DFT results

| formula | case | functional | remark | result |
|---|---|---|---|---|
| Cl on O's site in amorphous InGaZnO4 | at an O site originally bonded to In at 2.06 Å, Zn at 2.16 Å, In at 2.21 Å, In at 2.24 Å, Fermi level at the conduction band minimum, against ½Cl2 and ½O2 | DD-PBE0 | a learned potential made the glass; not checked against measurements; one site in one model; the ion has left its site, so it's more like an interstitial near a neutral vacancy; includes a lasting rearrangement of the glass | formation energy of the defect in the -1 charge state 2.25 eV |
| atomic N coadsorbed with 5.3 preadsorbed CN per nm² on Mo(110) | simulation cell of 1.12 nm² in the surface plane | RPBE//rev-vdW-DF2 | the same calculation in rev-vdW-DF2 missed its lab check on clean surfaces; the layer rearranges into a higher form than its reference, and a lower one may exist | ΔE_form (ref. NH3(g) and H2(g)) -0.05 eV; shift in adsorption energy vs. the clean surface (positive if weaker) 0.54 eV |
| CHC(C)C on the (111) surface of nickel | - | RPBE//rev-vdW-DF2 | the same calculation in rev-vdW-DF2 missed its lab check | ΔE_form (ref. CH4(g) and H2(g)) 8.18 eV |
| adsorbed BN on Al/Sc-terminated Al3Sc(111) | - | r2SCAN+rVV10//rev-vdW-DF2 | the same calculation in rev-vdW-DF2 missed its lab check | E_f [BH3(g)/NH3(g)/H2(g) reference] -1.22 eV |
| adsorbed C atom on Ru(10-11) | - | r2SCAN+rVV10//rev-vdW-DF2 | the same calculation in rev-vdW-DF2 missed its lab check | ΔE_form (ref. CH4(g) and H2(g)) 0.51 eV |
| atomic Ir adsorbed on Ir(111) precovered with 3.9 CO per nm² | 1.03 nm² cell | r2SCAN+rVV10//rev-vdW-DF2 | the same calculation in rev-vdW-DF2 missed its lab check on clean surfaces | ΔE_form vs. Ir(s) 2.36 eV; shift in adsorption energy vs. the clean surface (positive if weaker) 0.43 eV |
| an interstitial N2 molecule in amorphous In-Ga oxide (In:Ga = 2:1) | at a site beside a void where it rests at charge 0 as an N2 molecule, with N bonded to no metal, and N bonded to no metal, Fermi level at the conduction band minimum, against N2 gas | HSE06 (relaxed in HSE06) | a learned potential made the glass; not checked against measurements; without dispersion; one site in one model | formation energy of the defect in the 0 charge state 1.44 eV |
| RhH(PF3)3 on the (111) surface of rhodium | - | optB88-vdW//rev-vdW-DF2 | the same calculation in rev-vdW-DF2 missed its lab check | formation energy ΔEf with respect to solid rhodium and gaseous HF, PH3 and H2 -8.41 eV |
| fluorine incorporated in place of oxygen in an amorphous oxide of In, Ga and Zn in the atomic ratio 1:2:1 | O site originally coordinated by two Ga (1.95, 1.98 Å), Zn (2.03 Å) and In (2.16 Å), EF at the CBM, referenced to ½F2 and ½O2 | r2SCAN | a learned potential made the glass; not checked against measurements; one site in one model; includes a lasting rearrangement of the glass | formation energy of the defect in the +1 charge state -1.07 eV |
| Al(acac) adsorbed on Al-terminated RuAl(100) | acac: acetylacetonate | RPBE//rev-vdW-DF2 | the same calculation in rev-vdW-DF2 missed its lab check | formation energy ΔEf with respect to solid aluminum and gaseous CH4, H2O and H2 4.91 eV |
| Si-terminated NiSi2(111) slab with adsorbed cyclo[C(CCH2)CCHCHCH] | - | RPBE//rev-vdW-DF2 | the same calculation in rev-vdW-DF2 missed its lab check | ΔE_form (ref. CH4(g) and H2(g)) 10.34 eV |
| (N2)_i in a-InGaO (In:Ga = 1:1) | EF = E_CBM, with respect to N2(g), site bordering a void, geometry at charge 0: N2 molecule, both N atoms without metal bonds | r2SCAN | a learned potential made the glass; not checked against measurements; without dispersion; one site in one model | formation energy of the defect in the 0 charge state 1.78 eV |
| chlorine incorporated in place of oxygen in an amorphous oxide of In, Ga and Zn in the atomic ratio 2:1:2 | O site coordinated by one Ga (1.94 Å), two Zn (1.98, 1.99 Å) and one In (2.22 Å) in the pristine host, Fermi level at CBM, relative to ½Cl2 and ½O2 | HSE06 (relaxed in HSE06) | a learned potential made the glass; not checked against measurements; one site in one model; includes a lasting rearrangement of the glass | formation energy of the defect in the -1 charge state 3.69 eV |
| fluorine incorporated in place of oxygen in an amorphous oxide of In, Ga and Zn in the atomic ratio 1:3:2 | O site with Ga–O = 1.85 Å and In–O = 2.09, 2.09 Å before defect formation, EF = E_CBM, chemical potentials from ½F2 and ½O2 | DD-PBE0 | a learned potential made the glass; not checked against measurements; one site in one model | formation energy of the defect in the +1 charge state 0.04 eV; formation energy of the defect in the -1 charge state -0.39 eV |
| MoO2(NH3)Cl(ads) on β-Mo2N(001) (Mo/N-term.) | - | r2SCAN+rVV10//rev-vdW-DF2 | the same calculation in rev-vdW-DF2 missed its lab check; some starts fell apart, so it may be short-lived | ΔE_form, energy zero set by solid Mo and HCl, NH3, H2O and H2 gases -5.16 eV |
| Cu(CH3C(CH2)CH3) adsorbed on Al-terminated θ-CuAl2(001) | - | RPBE//rev-vdW-DF2 | the same calculation in rev-vdW-DF2 missed its lab check | E_form (ref. Cu(s), CH4(g), H2(g)) 3.60 eV |
| Si-terminated IrSi(011) with an adsorbed H atom (axes b < a < c) | - | r2SCAN+rVV10//rev-vdW-DF2 | the same calculation in rev-vdW-DF2 missed its lab check | ΔE_form, H2(g) reference -0.53 eV |
| (O2)_i in a-InZnO (In:Zn = 2:1) | relative to O2 gas with EF at the conduction band minimum, for a void-adjacent site whose q = 0 configuration is triplet O2 with neither O metal-bound | HSE06 | a learned potential made the glass; not checked against measurements, and a related check on crystals missed; without dispersion; one site in one model | formation energy of the defect in the 0 charge state 0.59 eV; formation energy of the defect in the -1 charge state -0.01 eV; formation energy of the defect in the -2 charge state 0.33 eV |
| SiF2CH3–NiSi(010) adsorption system (nickel/silicon surface termination, Miller indices in the b < a < c setting) | - | optB88-vdW//rev-vdW-DF2 | the same calculation in rev-vdW-DF2 missed its lab check | formation energy relative to CH4(g), SiH4(g), HF(g) and H2(g) -3.28 eV |
| atomic C adsorbed on Al-terminated γ-TiAl(110) | - | rev-vdW-DF2 | this method missed its lab check | ΔE_form (ref. CH4(g) and H2(g)) 1.24 eV |
| O vacancy in the vicinity of the a-SiO2/a-Al2O3 interface | a-Al2O3, 4.1 Å from interface 2, 3-Al-bonded site, EF at a-Al2O3 VBM, chemical potential from the O2 molecule | r2SCAN | one site in one model; not checked against measurements | formation energy, charge state 0 6.55 eV |
| interstitial F in amorphous In-Ga-Zn oxide (In:Ga:Zn = 4:2:3) | at a site where it rests at charge -1 as a fluoride ion, with F bonded to Zn at 2.08 Å, Zn at 2.19 Å, Zn at 2.29 Å, Fermi level at the conduction band minimum, against ½F2 | DD-PBE0 | a learned potential made the glass; not checked against measurements; one site in one model | formation energy of the defect in the -1 charge state -3.36 eV |
| adsorbed Al(C2H5)3F on Al/Rh-terminated RhAl(110) | - | optB88-vdW//rev-vdW-DF2 | the same calculation in rev-vdW-DF2 missed its lab check; a bond is so stretched that an adsorbate may be little more than its pieces | formation energy ΔEf with respect to solid aluminum and gaseous CH4, HF and H2 1.13 eV |
| O vacancy in the vicinity of the a-Al2O3/a-ZrO2 interface | z = 5.2 Å into a-Al2O3 (z = 0 at interface 2), bonding neighbors: 3 Al, EF = 0 at the a-ZrO2 VBM, O2 molecules as chemical potential reference | HSE06 | one site in one model; a lower structure may be missing; not checked against measurements | formation energy, charge state +2 -1.52 eV |
| N-doped amorphous In-Ga-O (one N_O, In:Ga = 1:2) | at an O site originally bonded to Ga at 1.85 Å, In at 2.12 Å, In at 2.19 Å, Ga at 2.21 Å, Fermi level at the conduction band minimum, against ½N2 and ½O2 | DD-PBE0 | a learned potential made the glass; not checked against measurements, and a related check on crystals missed; one site in one model | formation energy of the defect in the +1 charge state 6.19 eV; formation energy of the defect in the -1 charge state 2.41 eV |
| W(CH3)3 on the (110) surface of tungsten | - | r2SCAN+rVV10//rev-vdW-DF2 | the same calculation in rev-vdW-DF2 missed its lab check | E_form (ref. W(s), CH4(g), H2(g)) 1.41 eV |
| C2 adsorbed on Si-terminated ZrSi2(021) (axes c < a < b) | - | RPBE//rev-vdW-DF2 | the same calculation in rev-vdW-DF2 missed its lab check | ΔE_form (ref. CH4(g) and H2(g)) 3.90 eV |
| adsorbed CH on Al/Co-terminated CoAl(110) | - | r2SCAN+rVV10//rev-vdW-DF2 | the same calculation in rev-vdW-DF2 missed its lab check; the slab's lower magnetic state isn't used | ΔE_form (ref. CH4(g) and H2(g)) 0.90 eV |
| water molecule taken up intact or as two OH groups by an amorphous oxide of indium, gallium and zinc in the atomic ratio 1:1:2 | mean over sites beside voids, Fermi level at the conduction band minimum, against water vapour | HISS | a learned potential made the glass; not checked against measurements, and a related check on crystals missed; without dispersion | formation energy (charge 0, as two hydroxyls) -1.20 eV; formation energy (charge 0, as a whole molecule) -0.57 eV |
| N-doped amorphous In-Zn-O (one N_O, In:Zn = 1:2) | O site with original O–Zn bond lengths of 1.88, 1.92, 1.94 and 2.12 Å, EF at the CBM, referenced to ½N2 and ½O2 | HSE06 | a learned potential made the glass; not checked against measurements, and a related check on crystals missed; one site in one model | formation energy of the defect in the +1 charge state 5.18 eV; formation energy of the defect in the -1 charge state 4.37 eV |
| adsorbed PH on silicon-terminated MoSi2(10-11) (hexagonal polymorph) | - | r2SCAN+rVV10//rev-vdW-DF2 | the same calculation in rev-vdW-DF2 missed its lab check | ΔE_form (ref. PH3(g) and H2(g)) -1.05 eV |
| Ta(NH2)Cl3 adsorbed on N-terminated ε-TaN(10-11) | - | RPBE//rev-vdW-DF2 | the same calculation in rev-vdW-DF2 missed its lab check; some starts fell apart, so it may be short-lived | formation energy ΔEf with respect to solid tantalum and gaseous HCl, NH3 and H2 -5.27 eV |